Simulation summary

We ran HSE06 on Rb3NbSe4 [I-43m] and found that its computed smallest direct gap is 2.61 eV and its bandgap calculated with spin–orbit coupling (SOC) is 2.54 eV.

We ran r²SCAN+rVV10 on C₈H₆Br₂CuN₂ [C2/m, No. 12] and found that its shear modulus of elasticity is 9.6 GPa, its Young's modulus (Y) is 25.1 GPa, its Poisson's ratio is 0.31, its calculated density is 2.69 g/cm3, its bulk modulus of elasticity is 17.0 GPa and its A_U is 6.9.

We ran r²SCAN on CuPt₃Sr₂Ge₄ [P4̄m2, No. 115] and found that its Cu quadrupolar coupling constant C_Q (absolute value) is 6.50 MHz and its highest ν_NQR(Cu) is 3.25 MHz.

When ordered Sr₀.₅Ca₀.₅Bi₂ [Pm, No. 6] is calculated with r²SCAN+rVV10, the strontium 4d density of states at the Fermi energy per eV per strontium atom is 0.13, the calcium 3d density of states at the Fermi energy per eV per calcium atom is 0.12, the bismuth 6s density of states at the Fermi energy per eV per bismuth atom is 0.019 and the bismuth 6p density of states at the Fermi energy per eV per bismuth atom is 0.29.